Calculated properties

1. amorphous SiO₂ with an OH coverage of 4.1 nm⁻², etch step (*O)3SiF + H(g) → (*O)2SiF• + *OH (H• breaking the Si-O back bond, from the O side), at a site where one Si atom starts bonded to F at 1.58, O at 1.60, O at 1.61, O at 1.63 Å, 1.45 nm² cell: transition-state theory on rev-vdW-DF2//r2SCAN+rVV10 (remark: r2SCAN+rVV10 missed its lab check on barriers; one patch of a glass that a learned potential made; one site of one small amorphous model; semilocal DFT tends to lower or remove radicals' barriers; the reference surface relaxed to a lower form; the surface is metastable, as it has a lower form) common logarithm of the reaction frequency per free site in s⁻¹ at 25 °C, gas supplied at 1 Torr -12.8, common logarithm of the reaction frequency per free site in s⁻¹ at 250 °C, gas supplied at 1 Torr -5.0, common logarithm of the reaction frequency per free site in s⁻¹ at 600 °C, gas supplied at 1 Torr -0.8
2. H-Si(100) surface (2×1, 1 H on each dimer atom), etch step (*Si)2(*SiH)SiH + HCl(g) → (*Si)(*SiH)SiHCl + *SiH (HCl breaking the Si-Si back bond; biaxially strained by +2%), 1.23 nm² cell: transition-state theory on rev-vdW-DF2//r2SCAN+rVV10 (remark: r2SCAN+rVV10 missed its lab check on barriers) decadic logarithm of the barrier-crossing frequency per vacant site in s⁻¹ from the gas at 1 Torr and 25 °C -12.5, decadic logarithm of the barrier-crossing frequency per vacant site in s⁻¹ from the gas at 1 Torr and 250 °C -5.8, decadic logarithm of the barrier-crossing frequency per vacant site in s⁻¹ from the gas at 1 Torr and 600 °C -2.1, log10(k/s⁻¹) for barrier crossing from the adsorbed state at 25 °C -6.4, log10(k/s⁻¹) for barrier crossing from the adsorbed state at 250 °C 1.5
3. Si₀.₅Ge₀.₅(100)-(2×1) surface, each dimer atom capped by one H, etch step H2O2(g) → H2O (near the surface, with no covalent bond to it) + O (on its neighbour Si and the site's own Ge), with the surface's Si-Ge (the named bond) parted (the first reaction of H2O2 near the Ge-Si dimer bond of (*Ge)2(*SiH)GeH), 1.22 nm² cell: transition-state theory on HSE06-D3(BJ)//r2SCAN+rVV10 with a ωB97M-V cluster correction (remark: r2SCAN+rVV10 missed its lab check on barriers; another bond may react more easily; one random arrangement of the alloy) common logarithm of the reaction frequency per free site in s⁻¹ at 25 °C, gas supplied at 1 Torr -16.2, common logarithm of the reaction frequency per free site in s⁻¹ at 250 °C, gas supplied at 1 Torr -8.2, common logarithm of the reaction frequency per free site in s⁻¹ at 600 °C, gas supplied at 1 Torr -3.7, log10(k/s⁻¹) from the adsorbed state at 25 °C -9.8, log10(k/s⁻¹) from the adsorbed state at 250 °C -0.5